Computed values

crystal  symmetry  theory  result
LaRu₂P₂  I4/mmm  DFT-r2SCAN  minimum directional plasma frequency 3.91 eV; max. eigenvalue of the ωp tensor 5.18 eV; √⟨v_F²⟩ 4.89 10⁵ m/s; ρλ 13.7 10⁻¹⁶ Ω m²; ρ0λ along the optimal transport axis 9.2 10⁻¹⁶ Ω m²; ρλ along the worst axis 18.2 10⁻¹⁶ Ω m²
SbSCl  C2/m  an independent-particle absorption spectrum (r²SCAN+D4, shifted to HSE06's gap)  independent-particle electronic dielectric constant 6.97; independent-particle birefringence Δn in the long-wavelength limit 0.420; static refractive index in the independent-particle approximation 2.64; theoretical absorption onset offset E_onset − Eg 0.50 eV
Cs₂GaF₅  P4/mmm  DFT-r2SCAN  ΔEf -3.1 eV atom⁻¹
Ti3Mo2Si3N  P63/mcm  DFT-r2SCAN  net magnetization 0.0 μB/atom
RuSb  Pnma  DFT-PBEsol  temperature coefficient of resistivity (TCR) due to electron-phonon scattering at room temperature 0.35 % per K
ScGa₃Al₂  P3̄m1  DFT-r2SCAN  α_sol (flat surface) 23 %; −ε′/ε″ (633 nm) 0.65; reflectivity at 633 nm 76 %; light transmittance τv of a layer of thickness 10 nm under daylight illumination 10 %; reflectance difference between polarizations at 633 nm 1 points; median-to-maximum ratio of the plasma frequencies along the three principal axes 1
RbZn₂Cl₅  P31m  r²SCAN+rVV10  hydrostatic piezoelectric charge coefficient 13.4 pC/N; lowest principal piezoelectric d coefficient (E ∥ polar axis) -1.9 pC/N; max. piezoelectric shear coefficient d_shear 16.4 pC/N; max. thickness-shear k² 4.6 %
Rb₂HfSe₃  C2/c  GLLB-SC  theoretical difference between the direct and fundamental band gaps (GLLB-SC) 0.00 eV
Pb₂GaTaO₆  R3  DFT-r2SCAN  electron band mass 0.35 mₑ
ZnAl₇  Fm3̄m  PBEsol, quasi-harmonic to first order  direction-averaged linear CTE at room temperature from PBEsol 22.1 ppm/K; mode-averaged Grüneisen parameter at room temperature calculated with the PBEsol functional 2.16
In₂(BF₄)F  P1̄  DFT-r2SCAN  net magnetization 0.0 μB/atom
GeI₂  P6₃mc  r²SCAN+rVV10  total (electronic + ionic) dielectric constant 40